DFT results

Task: estimate the r²SCAN result for cubic Ti2Cu3NiAl2 [Pn-3m] (remark: doubtful).
Answer: alloy formation enthalpy from the Fm-3m parent compounds TiCu2Al and TiNi2Al -10.58 meV per atom